According to PBEsol, Au$_{3}$TlTiS$_{4}$ (space group #215) has a m$_{h}$* (harmonic average over directions) of 0.442 m0, a Voigt–Reuss–Hill shear modulus of 11.09 GPa, a VRH-averaged elastic modulus E of 31.19 GPa, a C11 of 84.26 GPa, a C12 of 41.47 GPa and a C44 of 6.91 GPa.

At the PBEsol level, La$_{2}$PtS (space group #166) shows a softest optical mode frequency at q = 0 (negative if unstable) of 75.03 cm-1.

According to PBEsol, RuPtGaGe (space group #216) (remark: doubtful: the cell is unstable against strain in DFT) has a C11 of 152.9 GPa, a C12 of 231.6 GPa and a C44 of 49.89 GPa.

According to r²SCAN, ZrTi$_{2}$PdO (space group #140) has an electrical resistivity at 300 K of 64.8 μΩ-cm.

According to PBEsol, Sn$_{3}$C (space group #164) (remark: without LO-TO splitting) has an ω$_{max}$(Γ) of 577 cm-1.

At the PET-OMAD-S (machine-learned potential) level, MgHgBeS$_{3}$ (space group #44) shows a volume of 20.2 Å³/atom.

According to BEEF-vdW, Mg$_{3}$STe$_{2}$ (space group #44) has a bulk modulus B of 39 GPa.

At the HSE06 level, VZn$_{5}$ (space group #65) shows a volume of 14.2 Å³/atom.

According to r²SCAN, Hg$_{2}$ZnSeTe$_{2}$ (space group #44) (at p = 6 GPa) (remark: without LO-TO splitting) has an ω$_{max}$(Γ) of 217 cm-1.

According to LDA+SOC, V$_{2}$Pb (space group #139) has a density of states N(E) averaged over approximately E$_{F}$ ± 0.2 eV of 0.715 states/eV per atom and a mean carrier speed at the Fermi energy of 2.789 10⁵ m/s.

At the HSEsol level, KBeAs (space group #187) shows a volume of 22.1 Å³/atom.

At the PBEsol level, InGaSbAs (space group #6) (remark: without LO-TO splitting) shows an ω$_{max}$(Γ) of 231 cm-1.

At the PBEsol level, Ta$_{2}$NbRh (space group #123) shows a density of states N(E) averaged over approximately E$_{F}$ ± 0.2 eV of 0.744 states/eV per atom, a mean carrier speed at the Fermi energy of 4.061 10⁵ m/s, a Voigt–Reuss–Hill shear modulus of 81.90 GPa, a VRH-averaged elastic modulus E of 219.5 GPa, a C11 of 329.8 GPa and a C12 of 191.2 GPa.

At the PET-MAD-S 1.6 (machine-learned potential) level, SrLaCdIn (space group #216) shows a formation energy from the elements of -0.49 eV per atom.

At the r²SCAN level, BeMg$_{2}$O$_{3}$ (space group #44) shows a lattice parameter a of 3.040 Å, a b-axis length of 9.156 Å, a c-axis lattice parameter of 4.320 Å, a mass per unit volume of 2.917 g/cm³ and an average nearest-neighbor distance of 1.767 Å.

According to AM05, Ba$_{2}$ScO$_{3}$Cl (space group #129) has a volume of 18.5 Å³/atom.

According to r²SCAN+D3(BJ), ZnAl$_{2}$SnO$_{6}$ (space group #164) ((0001) in-plane biaxial strain of +1.6%) has a lattice parameter a of 3.138 Å, a c-axis lattice parameter of 13.03 Å, a mass per unit volume of 4.992 g/cm³, an average nearest-neighbor distance of 1.890 Å, a shortest Zn–X distance (X in the first shell) of 2.119 Å and a distance from Zn to its farthest first-shell neighbor of 2.119 Å.

According to AM05, MgAg$_{2}$Te$_{2}$ (space group #164) has a calculated band-gap energy of 0.55 eV.

At the MACE-MPA-0 (machine-learned potential) level, BaMn$_{2}$Sb$_{2}$ (space group #139) (remark: not the ground state) shows a volume of 26.2 Å³/atom.

According to PBEsol, trigonal silver(I) dicyanamide (space group #152) ([1$\bar{1}$00] axis strained by +3%, remaining dimensions unchanged) (remark: without LO-TO splitting) has an ω$_{max}$(Γ) of 2374 cm-1.

At the HSE06 level, CdZnSeTe (space group R3m) shows a calculated E$_{g}$^dir of 1.614 eV.

At the HSE06 level, Ni4MnGe3 (space group Im-3m) (remark: not the ground state) shows a bulk modulus B of 164 GPa.

At the rev-vdW-DF2 level, Ti$_{2}$Rh (space group #139) shows a volume of 15.2 Å³/atom.

At the MACE-MPA-0 (machine-learned potential) level, HfW$_{2}$ZrSi$_{4}$ (space group #6) shows a softest optical mode frequency at q = 0 (negative if unstable) of 72.02 cm-1.